Simulation summary

At the r²SCAN, from the Fermi surface level, LaNiIr (space group Imma) shows a mean plasma frequency of 3.46 eV.
At the r²SCAN+U level, Ba3CdFe4(SO4)8 (space group P1) (remark: the magnetic order is undecided) shows a net magnetic moment of 0.17 μB/atom.
At the DFT (r2SCAN) level, FeNi2 (space group Immm) shows a theoretical band gap of 0.00 eV.
At the DFT (r2SCAN) level, Fe2Mo3O12 (space group Pbcn) shows a density of 3.51 g/cm³, an energy above competing phases of -4 meV/atom and a cohesive energy of 5.51 eV/atom.
At the DFT (r2SCAN) level, the Li2WO4 (01-12) surface (space group R-3) shows a surface energy of 0.50 J/m2.
At the DFT (r2SCAN) level, the AgCd2AlO4 (100) surface (space group I-42m) shows a surface energy of 1.08 J/m2.
According to an optimally tuned hybrid (PBE-based), Mg13TeS12 (space group C2/m) has a tuned share of exact exchange at short range of 38.2 % and a spread of the Wannier function that it's tuned on of 2.89 Å².
According to DFT (r2SCAN), the ZnBe3Se4 (310) surface (space group P-43m) has a surface energy of 0.77 J/m2.
At the DFT (r2SCAN) level, the neutral iron vacancy (V(Fe)) in ScFePt2 (space group I4/mmm) (iron chemical potential at its upper limit) shows a formation energy of 0.63 eV.
According to r²SCAN+rVV10, Mg2Zn16P6Se9 (space group F222) has a shear modulus of 33 GPa and a Young's modulus of 85 GPa.
According to DFT (r2SCAN), the ScTiCo2Si2 (10-1) surface (space group P21/m) has a surface energy of 1.88 J/m2.
At the r²SCAN+rVV10 level, the CrSCl (001) surface (space group Pmmn) shows an ionization energy of 6.80 eV.
In the lab, SrS (Fm-3m) shows a density of 3.643 g/cm³. In the lab, SrS (phase not stated) shows a smallest direct gap of 4.83 eV (2 K, at X). According to r²SCANh, SrS (space group F-43m) has a theoretical least direct gap of 4.38 eV and a density of 2.69 g/cm³.
At the r²SCAN+rVV10 level, BaHI (space group P4/nmm) shows a shear modulus of 18 GPa and a Young's modulus of 44 GPa.
According to DFT (r2SCAN), Sc6Ti7N12 (space group R-3) has a net magnetic moment of 0.00 μB/atom.
According to r²SCAN+D4, Pt2GaGeSe8 (space group C2/m) has a bulk modulus of 54 GPa.